Calculated properties

When a Zr₅Rh₄Cu(110) slab [No. 123] (7.0 Å thick layer) is calculated with r2SCAN+SOC (remark: doubtful: it includes the strain energy of another functional's geometry), the surface energy σ is 1.6 J m⁻².
When the (110) surface of Ir2Si [Fm-3m] (11.9 Å film) is calculated with r2SCAN, the surface energy σ is 2.2 J m⁻².
We ran r2SCAN on a neutral Zn vacancy (8-fold site) in Ca2Zn3Ga4Sn [P-4m2] (30-atom cell) and found that its electronic DOS in a window of about ±0.4 eV centered on the Fermi energy is 0.252 states/eV per atom.
When an YMoN₃(100) slab [No. 40] (3.7 Å thick layer) is calculated with HSE06, the calculated VBM–CBM gap is 2.4 eV.
We ran SevenNet-0 (machine-learned potential) on neutral v_Ge (site 2 of 3) in Ca₂Pt₃NiGe₄ [No. 115] (supercell size: 30 atoms, reference: pure elements) and found that its ΔEf is 0.7 eV.
We ran r2SCAN on neutral v_Ru in RuPtGa₂ [No. 123] (supercell size: 32 atoms, reference: pure elements) and found that its ΔEf is 0.7 eV.
We ran r2SCAN on Cs2PbF2Cl2 [I4/mmm] and found that its cell volume per atom is 30 Å3/atom.
When HfV4W4 [Imm2] is calculated with r2SCAN, the average distance from V to its 14 nearest neighbors is 2.881 Å.
When ScAlGe [No. 129] is calculated with r2SCAN+SOC, the electronic DOS in a window of about ±0.2 eV centered on the Fermi energy is 0.485 states/eV per atom.
We ran r2SCAN on neutral Hᵢ in La₈As₃PSe₄ [No. 166] (32-atom simulation cell) and found that its largest host-atom relaxation distance is 0.138 Å.
We ran HISS on an In₄NP₃(112̄0) slab [No. 156] (4.0 Å thick layer) and found that its calculated Eg (direct) is 3.011 eV.
We ran SG4 on neutral Hᵢ in La₈GeSe₇ [No. 139] (supercell size: 32 atoms, reference: pure elements) (remark: doubtful: it includes the strain energy of another functional's geometry) and found that its ΔEf is -0.1 eV.
We ran AK13 on ordered Zn₀.₂Cd₀.₈Se₀.₄S₀.₆ [No. 5] and found that its orientationally averaged effective hole mass (harmonic average) is 0.494 m_0 and its median photon energy of the optical transitions is 6.699 eV.
When Ti₅Nb [No. 10] is calculated with HSE06, the electronic DOS in a window of about ±0.4 eV centered on the Fermi energy is 1.027 states/eV per atom.
When Ba2AuGa3Ge4 [P-4m2] is calculated with r2SCAN+SOC, the electronic DOS in a window of about ±0.4 eV centered on the Fermi energy is 0.313 states/eV per atom.
When neutral v_Sc in Sc₆ReO₁₂ [No. 148] (supercell size: 38 atoms, reference: pure elements) is calculated with HSE06 (remark: doubtful: two programs disagree under PBEsol), the ΔEf is 11.0 eV.